First-principles data

## In2PSb in R3m, at 1 GPa
PET-OMat-S (machine-learned potential) results
volume per atom: 31 Å³ per atom